α-As2Se3, H_i center; HSE06 hybrid DFT; d_NN(H–Se) at q = +1: 1.50 Å; d_NN(H–As) at q = -1: 1.55 Å